First-principles data

compound & space group & functional & remark & result \\
\hline
LiPbRhF6 & P-31c & r2SCAN meta-GGA & - & volume 14.1 Å³/atom \\
YZn$_{4}$ & I4/mmm, No. 139 & r2SCAN meta-GGA & - & field gradient Vzz (Y) -3.35 ×10²¹ V/m²; field gradient's asymmetry (Y) 0.00; field gradient Vzz (Zn) 3.08 ×10²¹ V/m²; field gradient's asymmetry (Zn) 0.50; quadrupole coupling size (Zn) 9.08 MHz; highest NQR line (Zn) 2.61 MHz \\
Mg$_{3}$Zr$_{13}$ & Amm2, No. 38 & r2SCAN meta-GGA & - & states at the Fermi level per eV per atom of its element (Zr 4d) 0.89 \\
La$_{2}$Rh$_{4}$AuGe$_{3}$ & P-4m2, No. 115 & r2SCAN meta-GGA & - & width of hyperbolic range 0.00 eV; mean interband ε2 from 800 to 2500 nm 38 \\
BaPd$_{3}$Au$_{9}$ & C2/m, No. 12 & r2SCAN meta-GGA & - & plasma frequency 4.28 eV; rms Fermi velocity 6.39 ×10⁵ m/s; resistivity times mean free path 18.6 ×10⁻¹⁶ Ω m²; lowest plasma frequency 3.71 eV; highest plasma frequency 4.69 eV; resistivity times mean free path along best axis 16.2 ×10⁻¹⁶ Ω m² \\
Rh$_{2}$Sn$_{5}$ & C2/c, No. 15 & r2SCAN meta-GGA & - & states at the Fermi level per eV per atom of its element (Rh 4d) 0.36; states at the Fermi level per eV per atom of its element (Sn 5s) 0.072; states at the Fermi level per eV per atom of its element (Sn 5p) 0.33 \\
La$_{3}$Mg$_{3}$Ir$_{2}$Pt & P-62m, No. 189 & r2SCAN meta-GGA & - & nearest neighbours (Mg–Pt) 2.73 Å; nearest neighbours (Mg–Ir) 2.95 Å; nearest neighbours (La–Ir) 3.06 Å \\
Sc$_{2}$Hf$_{2}$Ag & I4/mmm, No. 139 & r2SCAN meta-GGA & - & site moments (Sc) 0.22 μB; site moments (Hf) 0.16 μB \\
LiLuCu$_{2}$F$_{8}$ & I422, No. 97 & r2SCAN meta-GGA & - & net magnetic moment 0.00 μB/atom \\
KNaPbCl6 & P-31c & r2SCAN+rVV10 & - & field gradient Vzz (K) -0.096 ×10²¹ V/m²; field gradient's asymmetry (K) 0.00; quadrupole coupling size (K) 0.140 MHz; highest NQR line (K) 0.070 MHz; field gradient Vzz (Na) 0.23 ×10²¹ V/m²; field gradient's asymmetry (Na) 0.00 \\
Ag$_{6}$ClF$_{5}$ & C2/m, No. 12 & r2SCAN + spin-orbit coupling & - & valence spin splitting 0.00 meV; valence spin splitting coefficient α 0.00 eV Å; conduction spin splitting 0.00 meV; conduction spin splitting coefficient α 0.00 eV Å \\
Fe$_{2}$OF$_{2}$ & C2/c, No. 15 & HSE06 hybrid DFT & - & sizes of the largest moments within atomic spheres (Fe) 3.41 μB \\
YAgGa$_{2}$Al$_{2}$ & P-3m1, No. 164 & r2SCAN meta-GGA & - & plasma frequency 3.89 eV; rms Fermi velocity 8.25 ×10⁵ m/s; resistivity times mean free path 28.1 ×10⁻¹⁶ Ω m²; lowest plasma frequency 3.78 eV; highest plasma frequency 3.95 eV; resistivity times mean free path along best axis 27.5 ×10⁻¹⁶ Ω m² \\
SrIrZnSn & R3m, No. 160 & r2SCAN meta-GGA & - & field gradient Vzz (Sr) -7.58 ×10²¹ V/m²; field gradient's asymmetry (Sr) 0.00; quadrupole coupling size (Sr) 55.9 MHz; highest NQR line (Sr) 9.31 MHz; field gradient Vzz (Zn) 10.9 ×10²¹ V/m²; field gradient's asymmetry (Zn) 0.00 \\
La$_{5}$CoGe$_{2}$ & Pbam, No. 55 & r2SCAN meta-GGA & - & volume 28.5 Å³/atom \\
Zr$_{5}$Zn$_{4}$Ga & P4/mmm, No. 123 & r2SCAN meta-GGA & metallic, and in good metals electrons carry most of the heat & bulk over shear modulus 3.43; longitudinal sound speed 4.73 km/s; transverse sound speed 2.17 km/s; mean sound speed 2.44 km/s; Debye temperature 275 K; minimum lattice thermal conductivity 0.72 W/(m K) \\